DFT results

Q: What does r²SCAN+rVV10 give for the band of the antisymmetric Hf-Cl stretch of Cl bonded to Hf (mixed with the torsion of OH bonded to Si; one mode per cell) at the reacting site after the step O-H* + HfCl4 → O-HfCl3* + HCl on amorphous SiO2 with 4.1 OH per nm² (1.5 nm² cell) (remark: one small patch, and a learned potential made the glass; the product may have lower forms; less sure, as it couples to atoms that were held)?
A: The contrib. of named motion to band is 50 %.

Task: estimate the r²SCAN+rVV10 result for the band of the bend of H bonded to two Si (mixed with the bend of SiH bonded to two Si; the higher in wavenumber of 2 such; one mode per cell) at the reacting site after the step Cl* + H* → HCl(g) (with both atoms from the first of two neighbouring top atoms that aren't dimerised (SiH-Cl and SiH-H); each site atom also has an outer H) on (2×1) Si(001) with H termination everywhere else (cell area 2.4 nm²) (remark: the product may have lower forms).
Answer: contrib. of named motion to band 64 %